Calculated properties

PBE+D3(BJ) run on indium gallium selenide InGa₃Se₄ in P2₁/m, neutral indium vacancy (VIn), supercell size: 32 atoms finished: average outward breathing displacement of the defect's nearest neighbours = -0.352 angstrom, maximum host-atom displacement Δr_max = 1.391 angstrom
PBE run on Mn-Ni-Zn compound Mn₂NiZn in P4/mmm (remark: doubtful: it includes the strain energy of another functional's geometry) finished: ΔHf = -0.02 eV atom⁻¹